Relaxed structures from a DFT study of Mg on Al's site next to N on O's site in LaAlO3 (R-3c)

They can include metastable forms and reference structures, such as a clean host or a free molecule. Learned potentials proposed many of the starting structures, and made any amorphous part.

A periodic cell (Al31La32MgNO95, charge +2), relaxed in DD-r2SCAN (22.6% exact exchange):
160
Lattice="0 0 -13.0462 0 -12.3347 4.3487 -10.6821 6.1673 4.3487" pbc="T T T"
Al -0.01 -6.164 -10.86
Al -5.336 3.067 -10.853
La -0.052 -0.014 -9.92
O -0.181 -4.646 -9.782
O -3.953 -2.398 -9.784
O -1.295 -2.192 -9.77
O -2.851 0.017 -9.847
Al -5.305 -3.066 -8.676
Al -2.702 1.538 -8.723
Al -8.006 1.552 -8.7
La -2.799 -1.626 -7.668
O -1.458 0.574 -7.701
O -1.388 -8.592 -7.632
O -4.063 -8.368 -7.602
La -5.287 -6.166 -7.576
O -2.529 -6.159 -7.616
O -4.031 -3.938 -7.616
O -6.686 -3.75 -7.558
O -1.375 -3.712 -7.573
La -8.001 -1.511 -7.576
O -5.215 -1.543 -7.594
O -6.753 0.652 -7.602
O -9.416 0.902 -7.606
O -4.086 0.88 -7.617
O -7.851 3.099 -7.637
La -5.353 3.085 -7.617
O -9.414 5.274 -7.643
Al -0.338 -0.278 -6.688
Al -0.027 -9.257 -6.512
Al -8.01 -4.629 -6.504
Al -2.669 -4.626 -6.517
Al -5.35 0.002 -6.519
Al -8.038 4.607 -6.507
O -1.337 -10.121 -5.465
O -3.961 -5.536 -5.474
O -9.307 3.644 -5.512
O -3.964 -9.877 -5.401
La -8.009 -7.697 -5.393
O -5.511 -7.706 -5.431
La -2.684 -7.712 -5.442
O -0.151 -7.686 -5.44
O -6.641 -5.285 -5.393
O -1.291 -5.287 -5.412
La -0.014 -3.199 -5.413
La -10.68 -3.077 -5.418
O -8.166 -3.076 -5.442
La -5.355 -3.093 -5.407
O -2.842 -3.108 -5.415
O -1.284 -0.978 -5.443
O -6.621 -0.875 -5.434
O -3.94 -0.654 -5.436
O -9.29 -0.644 -5.399
La -8.011 1.529 -5.44
O -5.453 1.546 -5.441
La -2.774 1.56 -5.441
Al -0.003 -6.153 -4.351
Al -10.678 3.057 -4.377
Al -5.342 -6.168 -4.339
Al -2.69 -1.566 -4.342
Al -8.009 -1.547 -4.333
Al -5.334 3.075 -4.348
La -0.021 -9.108 -3.306
O -4.059 -7.073 -3.284
O -1.374 -6.852 -3.251
O -10.555 -4.638 -3.265
O -5.15 -4.626 -3.286
La -2.677 -4.632 -3.251
O -6.728 -2.446 -3.297
O -1.413 -2.449 -3.266
La -10.68 -0.015 -3.274
La -5.354 -0.008 -3.254
O -2.511 -0.009 -3.281
O -9.397 2.17 -3.291
O -4.042 2.191 -3.293
O -10.434 4.625 -3.347
La -7.912 4.567 -3.296
O -2.512 -9.281 -3.227
O -6.743 -6.794 -3.199
La -8.012 -4.619 -3.24
O -9.391 -2.23 -3.222
O -4.074 -2.176 -3.245
O -7.864 -0.025 -3.221
O -6.718 2.395 -3.247
Al -2.673 -7.71 -2.168
Al -5.327 -3.079 -2.192
Al -0.008 -3.069 -2.189
Al -8.016 1.541 -2.175
Al -2.66 1.531 -2.197
O -0.155 -10.747 -1.166
O -6.548 -3.975 -1.169
O -3.951 -8.583 -1.089
O -6.626 -8.38 -1.06
O -1.272 -8.342 -1.051
La -5.331 -6.162 -1.088
O -2.818 -6.154 -1.111
La -0.003 -6.147 -1.073
O -1.257 -3.965 -1.081
O -3.923 -3.71 -1.08
La -8.016 -1.56 -1.076
O -5.52 -1.519 -1.103
La -2.676 -1.545 -1.098
O -0.131 -1.525 -1.129
O -9.299 0.696 -1.087
O -3.958 0.663 -1.119
O -8.209 3.206 -1.138
O -8.292 -6.27 -1.009
O -9.433 -3.764 -0.988
O -6.642 0.938 -1.035
Mg -7.949 -4.598 -0.015
Al -2.673 -4.626 -0.004
Al -5.342 0.003 -0.001
Al -0.001 -0.002 -0.023
O -1.356 -9.95 1.034
O -4.063 -0.922 1.034
O -9.442 4.057 0.972
O -5.209 -7.742 1.111
La -2.667 -7.711 1.085
O -1.405 -5.533 1.069
O -4.085 -5.302 1.069
La -5.338 -3.076 1.054
O -2.537 -3.106 1.106
La -0.011 -3.099 1.079
O -7.867 -3.024 1.145
O -9.402 -0.852 1.07
O -1.389 -0.673 1.077
O -6.723 -0.638 1.122
La -8.005 1.498 1.112
O -5.16 1.526 1.103
La -2.679 1.546 1.076
O -10.545 1.557 1.082
O -6.732 3.662 1.113
La -0.009 -12.313 1.15
O -6.766 -5.576 1.198
Al -5.329 -6.192 2.191
Al -8.012 -1.53 2.195
Al -2.687 -1.549 2.155
N -9.821 -5.109 2.315
O -9.355 -6.32 3.005
O -2.789 -9.257 3.235
La -2.679 -4.642 3.241
O -9.266 2.463 3.226
O -1.274 -11.452 3.253
La -5.295 -9.272 3.263
O -6.595 -7.067 3.329
O -1.275 -7.061 3.254
O -3.934 -6.84 3.264
O -5.371 -4.616 3.284
O -9.302 -2.384 3.273
O -6.612 -2.198 3.319
O -8.156 0.014 3.263
La -5.35 0.008 3.251
O -6.602 2.173 3.264
La -7.761 -4.491 3.374
Al -2.66 -7.71 4.342
Al -7.88 -7.765 4.447
Al -10.645 -3.005 4.384
O -7.858 -6.189 5.438
O -9.384 -3.978 5.4
O -10.528 -1.536 5.478
O -9.3 -5.503 7.59

A periodic cell (Al31La32MgNO95, charge +4), relaxed in r2SCAN:
160
Lattice="0 0 -13.1111 0 -12.3986 4.3704 -10.7375 6.1993 4.3704" pbc="T T T"
O -1.296 -0.807 -12.004
Al -2.729 -1.525 -10.9
O -2.786 0.053 -9.899
O -1.316 -7.031 -9.81
La -2.753 -4.687 -9.77
O -0.154 -4.634 -9.822
O -4.046 -2.312 -9.821
O -1.362 -2.243 -9.757
La -5.361 -0.012 -9.821
La -0.069 0.026 -9.762
Al -2.667 -7.78 -8.736
Al -5.386 -3.076 -8.737
Al -0.011 -3.107 -8.702
Al -2.684 1.545 -8.736
N -9.01 3.794 -8.319
O -1.333 -8.729 -7.751
O -9.285 4.971 -7.813
La -5.297 -6.163 -7.698
O -4.039 -4.019 -7.734
O -6.735 -3.818 -7.65
O -6.669 0.643 -7.655
O -1.344 0.669 -7.718
O -3.997 -8.538 -7.645
La -0.005 -6.212 -7.633
O -1.35 -3.846 -7.601
La -8.042 -1.562 -7.64
La -2.705 -1.548 -7.622
O -4.014 0.796 -7.629
O -8.091 3.233 -7.61
O -2.552 -6.266 -7.549
O -5.234 -1.61 -7.542
Al -8.051 -4.6 -6.567
Al -2.674 -4.634 -6.526
Al -5.355 0.004 -6.527
Al -0.006 -0.002 -6.544
O -5.383 -7.656 -5.56
O -0.157 -7.678 -5.576
O -2.835 -3.02 -5.559
O -1.34 -10.106 -5.476
La -2.671 -7.751 -5.465
O -8.161 -3.053 -5.523
La -5.356 -3.078 -5.466
La -0.009 -3.104 -5.499
O -1.341 -0.793 -5.468
La -2.676 1.545 -5.45
O -5.49 1.621 -5.528
O -9.37 3.863 -5.499
O -4.058 -9.979 -5.372
O -9.356 -5.502 -5.432
O -3.988 -5.415 -5.433
O -6.685 -5.319 -5.427
O -6.692 -0.798 -5.429
O -9.361 -0.641 -5.428
O -4.016 -0.622 -5.362
La -8.042 1.47 -5.354
O -1.313 -5.249 -5.325
Al -5.337 -6.182 -4.365
Al -8.052 -1.554 -4.367
Al -2.702 -1.544 -4.38
Al -5.354 3.088 -4.355
O -1.385 -2.489 -3.413
O -4.034 2.178 -3.358
La -5.234 -9.31 -3.265
La 0 -9.306 -3.274
O -4.045 -7.084 -3.328
O -6.758 -6.985 -3.276
O -1.354 -6.941 -3.27
La -2.718 -4.669 -3.296
La -8.017 -4.564 -3.29
O -6.734 -2.44 -3.328
O -9.414 -2.326 -3.295
O -4.049 -2.306 -3.283
La -5.363 -0.006 -3.266
O -9.4 2.221 -3.342
O -6.731 2.341 -3.272
O -2.606 -9.336 -3.224
O -10.519 -4.847 -3.16
O -5.286 -4.71 -3.201
O -2.547 -0.07 -3.175
O -7.974 -0.037 -3.223
O -10.624 4.604 -3.222
Al -0.132 -3.014 -2.272
Al -2.677 -7.749 -2.18
Al -10.731 -3.116 -2.182
Al -5.365 -3.095 -2.182
Al -8.055 1.547 -2.173
Al -2.693 1.556 -2.185
Al -7.932 -7.64 -1.958
O -8.243 -6.082 -1.211
O -2.775 -6.146 -1.16
O -5.45 -1.506 -1.155
O -0.169 -1.483 -1.214
O -0.101 -10.817 -1.14
O -4.013 -8.541 -1.095
La -0.04 -6.282 -1.091
La -5.309 -6.163 -1.058
O -6.684 -3.893 -1.08
O -3.97 -3.766 -1.059
La -8.052 -1.554 -1.088
La -2.747 -1.53 -1.094
O -9.391 0.768 -1.076
O -4.018 0.762 -1.082
O -8.169 3.143 -1.144
O -6.679 -8.407 -0.996
O -1.336 -8.424 -1.028
O -1.196 -3.904 -1.01
O -9.39 -3.709 -0.989
O -6.701 0.883 -1.03
Al -0.091 0.019 -0.09
Al -0.002 -9.303 0.004
Al -2.73 -4.684 -0.001
Al -8.059 -4.635 0.009
Al -10.729 -0.009 0.011
Al -5.37 -0.002 0.003
O -6.74 -5.585 0.979
O -9.423 -0.966 0.961
O -4.019 -0.864 1.027
La -8.005 1.519 1.025
O -6.659 3.844 0.97
La -0.017 -12.356 1.059
O -1.352 -10.055 1.098
La -2.697 -7.772 1.107
O -1.449 -5.54 1.099
O -9.402 -5.414 1.114
O -4.09 -5.413 1.062
La -5.392 -3.087 1.098
O -6.715 -0.774 1.08
La -2.716 1.563 1.101
O -5.237 -7.822 1.181
La -8.051 -7.748 1.172
O -7.92 -3.169 1.191
O -2.687 -3.159 1.176
O -5.296 1.501 1.181
O -9.332 3.834 1.238
La -0.36 -3.278 1.29
O -10.517 1.511 1.317
Al -5.391 -6.2 2.163
Al -0.023 -6.214 2.2
Al -8.073 -1.551 2.168
O -8.272 0.066 3.083
O -2.824 -9.234 3.179
O -6.726 -6.984 3.227
O -5.5 -4.585 3.194
O -6.813 2.485 3.22
La -5.348 -9.3 3.264
La -0.006 -9.27 3.267
La -8.062 -4.631 3.269
O -9.389 -2.364 3.28
O -1.35 -11.451 3.374
O -9.416 -6.908 3.379
O -4.02 -6.832 3.368
O -6.716 -2.149 3.376
Al -8.038 -7.751 4.324
Mg -7.992 1.434 4.375
O -9.424 -3.988 5.426
O -9.562 0.934 5.432
O -7.935 -6.194 5.455
O -10.629 -1.578 5.52
Al -5.351 -9.292 6.54
La -7.786 -7.565 7.345

A periodic cell (Al31La32MgNO95, charge +3, net moment 1 μB), relaxed in r2SCAN:
160
Lattice="0 0 -13.1111 0 -12.3986 4.3704 -10.7375 6.1993 4.3704" pbc="T T T"
O -1.312 -0.797 -12.006
Al -2.733 -1.526 -10.901
O -2.801 0.054 -9.899
O -1.313 -7.036 -9.809
La -2.746 -4.679 -9.777
O -0.16 -4.628 -9.823
O -4.043 -2.32 -9.817
O -1.36 -2.228 -9.752
La -5.369 0.001 -9.82
La -0.06 0.013 -9.767
Al -2.666 -7.779 -8.735
Al -5.385 -3.075 -8.735
Al -0.005 -3.103 -8.699
Mg -7.994 1.448 -8.726
Al -2.684 1.546 -8.736
N -8.911 3.651 -8.3
O -1.335 -8.745 -7.754
O -9.253 4.895 -7.822
La -5.306 -6.168 -7.693
O -4.043 -4.034 -7.737
O -6.737 -3.808 -7.651
O -6.669 0.587 -7.683
O -1.349 0.658 -7.719
O -4.002 -8.524 -7.644
La -0.003 -6.21 -7.633
O -1.358 -3.838 -7.602
La -8.048 -1.551 -7.641
La -2.701 -1.548 -7.625
O -4.02 0.81 -7.628
O -2.536 -6.27 -7.544
O -5.209 -1.621 -7.53
O -7.952 3.161 -7.505
Al -8.053 -4.598 -6.572
Al -2.675 -4.635 -6.527
Al -5.358 0.004 -6.53
Al -0.009 -0.003 -6.541
O -5.397 -7.656 -5.553
O -0.166 -7.678 -5.577
O -2.846 -3.018 -5.556
O -1.33 -10.118 -5.478
La -2.675 -7.75 -5.463
La -5.361 -3.08 -5.464
La -0.005 -3.101 -5.496
O -8.17 -3.048 -5.528
O -1.341 -0.794 -5.461
O -5.523 1.635 -5.547
O -4.046 -9.965 -5.374
O -9.357 -5.498 -5.444
O -3.982 -5.426 -5.438
O -6.682 -5.305 -5.424
O -6.687 -0.803 -5.426
O -9.362 -0.634 -5.417
O -4.014 -0.6 -5.356
La -8.062 1.489 -5.368
O -9.364 3.855 -5.447
O -1.306 -5.239 -5.322
Al -5.338 -6.181 -4.357
Al -8.053 -1.554 -4.365
Al -2.703 -1.537 -4.377
Al -5.36 3.095 -4.357
O -1.389 -2.492 -3.407
O -4.043 2.162 -3.367
La -5.254 -9.295 -3.277
O -4.029 -7.087 -3.336
O -6.723 -6.947 -3.255
O -1.35 -6.932 -3.266
La -2.717 -4.67 -3.292
La -8.013 -4.582 -3.288
O -6.738 -2.45 -3.329
O -9.419 -2.325 -3.294
O -4.053 -2.283 -3.28
La -5.371 -0.003 -3.269
O -9.416 2.199 -3.324
O -6.741 2.349 -3.273
O -2.584 -9.335 -3.225
O -10.502 -4.861 -3.157
O -5.255 -4.692 -3.211
O -2.534 -0.069 -3.172
O -7.966 -0.044 -3.212
O -10.629 4.599 -3.199
La -8.06 4.646 -3.217
Al -0.129 -3.017 -2.27
Al -2.673 -7.747 -2.181
Al -10.729 -3.119 -2.181
Al -5.363 -3.093 -2.185
Al -8.057 1.545 -2.17
Al -2.693 1.552 -2.187
Al -7.944 -7.656 -1.984
O -8.263 -6.085 -1.222
O -2.782 -6.144 -1.158
O -5.464 -1.506 -1.153
O -0.158 -1.5 -1.202
La -2.679 -10.847 -1.084
O -0.112 -10.815 -1.142
O -4.008 -8.549 -1.099
La -0.037 -6.274 -1.079
La -5.321 -6.169 -1.073
O -6.679 -3.906 -1.085
O -3.965 -3.754 -1.061
La -8.051 -1.555 -1.087
La -2.745 -1.529 -1.09
O -4.012 0.75 -1.086
O -9.382 0.757 -1.066
O -8.177 3.145 -1.142
O -6.671 -8.354 -0.961
O -1.333 -8.415 -1.025
O -1.197 -3.908 -1.011
O -9.384 -3.699 -0.986
O -6.694 0.894 -1.029
Al -0.075 0.001 -0.084
Al -0.003 -9.302 0.004
Al -2.728 -4.677 0.005
Al -8.059 -4.64 0.007
Al -10.726 -0.009 0.015
Al -5.37 0 0.002
O -6.746 -5.6 0.973
O -9.426 -0.979 0.96
O -4.032 -0.868 1.028
La -7.999 1.528 1.036
O -6.666 3.839 0.973
La -0.013 -12.355 1.063
O -1.358 -10.051 1.098
La -2.695 -7.766 1.107
O -1.451 -5.542 1.1
O -9.409 -5.409 1.112
O -4.095 -5.405 1.064
La -10.736 -3.108 1.097
La -5.383 -3.087 1.098
O -6.723 -0.761 1.08
La -2.712 1.553 1.1
O -5.213 -7.828 1.195
O -7.907 -3.172 1.192
O -2.694 -3.153 1.176
O -5.277 1.507 1.17
O -9.339 3.846 1.234
La -0.336 -3.24 1.283
O -10.506 1.512 1.321
Al -5.391 -6.201 2.163
Al -0.024 -6.208 2.199
Al -8.074 -1.548 2.169
O -8.289 0.074 3.079
O -2.834 -9.236 3.178
O -6.718 -6.991 3.228
O -5.514 -4.581 3.19
O -6.789 2.455 3.21
La -5.353 -9.297 3.266
La -0.001 -9.279 3.266
La -8.062 -4.636 3.274
O -9.387 -2.368 3.279
O -1.34 -11.455 3.375
O -9.415 -6.897 3.383
O -4.013 -6.819 3.374
O -6.712 -2.134 3.38
Al -8.038 -7.745 4.33
O -7.928 -6.184 5.448
O -9.429 -3.989 5.42
O -9.56 0.911 5.438
O -10.63 -1.584 5.526
Al -5.355 -9.288 6.541
La -7.815 -7.555 7.381

A periodic cell (Al31La32MgNO95, charge +2), relaxed in r2SCAN:
160
Lattice="0 0 -13.1111 0 -12.3986 4.3704 -10.7375 6.1993 4.3704" pbc="T T T"
Al -0.01 -6.196 -10.914
Al -5.364 3.083 -10.906
La -0.053 -0.014 -9.969
O -2.878 0.021 -9.901
O -0.197 -4.669 -9.832
O -3.969 -2.417 -9.831
O -1.297 -2.192 -9.819
O -6.628 2.173 -9.828
Al -2.716 1.546 -8.766
Al -5.334 -3.082 -8.72
Al -8.048 1.561 -8.743
O -1.402 -8.649 -7.67
O -2.53 -6.192 -7.653
O -4.057 -3.969 -7.656
La -2.814 -1.637 -7.706
O -1.475 0.562 -7.74
O -4.115 0.894 -7.658
O -7.879 3.115 -7.674
La -5.38 3.101 -7.656
O -9.468 5.289 -7.682
O -4.092 -8.401 -7.642
La -5.315 -6.196 -7.614
O -6.727 -3.763 -7.597
O -1.387 -3.723 -7.61
O -5.233 -1.552 -7.629
La -8.041 -1.519 -7.613
O -6.795 0.644 -7.638
O -9.472 0.919 -7.645
Al -0.338 -0.285 -6.723
Al -5.378 0.002 -6.551
Al -0.027 -9.304 -6.545
Al -8.052 -4.653 -6.536
Al -2.683 -4.65 -6.549
Al -8.08 4.63 -6.539
O -1.336 -10.183 -5.489
La -2.698 -7.751 -5.47
O -5.554 -7.745 -5.459
O -0.164 -7.723 -5.471
O -3.977 -5.575 -5.504
O -8.22 -3.089 -5.473
O -1.284 -0.993 -5.468
O -6.648 -0.888 -5.458
O -3.954 -0.645 -5.463
La -8.052 1.537 -5.467
O -5.491 1.557 -5.471
La -2.79 1.566 -5.47
O -9.35 3.651 -5.541
O -3.977 -9.914 -5.427
La -8.051 -7.736 -5.419
O -6.67 -5.3 -5.417
O -1.294 -5.303 -5.437
La -0.011 -3.214 -5.44
La -10.735 -3.093 -5.445
La -5.383 -3.109 -5.434
O -2.871 -3.123 -5.443
O -9.331 -0.633 -5.424
Al -5.37 -6.2 -4.361
Al -0.003 -6.184 -4.373
Al -8.05 -1.555 -4.355
Al -2.704 -1.574 -4.364
Al -10.734 3.072 -4.399
Al -5.362 3.092 -4.369
O -10.477 4.645 -3.365
La -0.022 -9.151 -3.325
O -4.085 -7.121 -3.303
O -1.385 -6.882 -3.268
O -10.597 -4.663 -3.278
O -5.161 -4.65 -3.303
La -2.689 -4.656 -3.268
La -8.053 -4.642 -3.257
O -6.77 -2.473 -3.314
O -1.427 -2.474 -3.282
O -4.102 -2.176 -3.262
La -10.736 -0.015 -3.291
La -5.382 -0.007 -3.27
O -2.511 -0.01 -3.296
O -9.452 2.169 -3.309
O -4.068 2.19 -3.311
O -6.758 2.414 -3.265
La -7.954 4.593 -3.311
O -2.512 -9.332 -3.239
O -6.784 -6.818 -3.214
O -9.447 -2.233 -3.24
O -7.893 -0.029 -3.232
Al -2.687 -7.749 -2.178
Al -5.354 -3.095 -2.203
Al -0.008 -3.085 -2.2
Al -8.057 1.549 -2.186
Al -2.674 1.539 -2.208
O -0.171 -10.793 -1.169
O -6.573 -4.008 -1.174
O -3.966 -8.634 -1.093
O -6.656 -8.411 -1.063
O -1.273 -8.369 -1.052
La -5.358 -6.194 -1.095
O -2.844 -6.182 -1.122
La -0.003 -6.178 -1.077
O -1.256 -3.994 -1.083
O -3.935 -3.715 -1.086
La -8.059 -1.567 -1.082
La -2.689 -1.552 -1.104
O -5.564 -1.526 -1.11
O -0.143 -1.53 -1.137
O -9.342 0.693 -1.092
O -3.973 0.656 -1.125
O -8.26 3.224 -1.147
O -8.349 -6.301 -1.015
O -9.476 -3.767 -0.99
O -6.672 0.955 -1.037
Mg -7.989 -4.622 -0.016
Al -2.687 -4.65 -0.004
Al -5.37 0.003 -0.001
Al -0.001 -0.002 -0.023
O -1.369 -9.992 1.038
O -4.09 -0.94 1.035
O -9.497 4.086 0.975
O -5.225 -7.784 1.119
La -2.681 -7.753 1.09
O -1.42 -5.575 1.073
O -4.115 -5.321 1.07
La -5.367 -3.093 1.058
O -2.539 -3.126 1.115
La -0.012 -3.114 1.085
O -9.455 -0.866 1.072
O -1.402 -0.669 1.081
O -6.762 -0.633 1.129
La -8.047 1.504 1.119
O -5.173 1.532 1.111
O -10.589 1.564 1.09
La -2.692 1.553 1.081
O -6.774 3.667 1.119
La -0.008 -12.376 1.154
O -6.809 -5.617 1.204
O -7.895 -3.041 1.153
Al -5.357 -6.224 2.202
Al -2.702 -1.557 2.165
Al -8.054 -1.538 2.207
N -9.876 -5.13 2.32
O -9.397 -6.361 3.027
O -2.816 -9.303 3.249
O -9.307 2.489 3.242
O -1.275 -11.499 3.271
La -5.323 -9.32 3.279
O -6.621 -7.112 3.348
O -1.275 -7.108 3.272
O -3.947 -6.863 3.279
La -2.695 -4.665 3.257
O -5.408 -4.638 3.297
O -9.345 -2.401 3.29
O -6.643 -2.201 3.338
O -8.209 0.017 3.278
La -5.378 0.007 3.267
La -7.806 -4.514 3.39
Al -2.674 -7.75 4.363
Al -10.699 -3.018 4.407
Al -7.92 -7.807 4.47
O -9.438 -4.009 5.426
O -7.887 -6.224 5.468
O -10.569 -1.544 5.509
O -9.342 -5.539 7.629
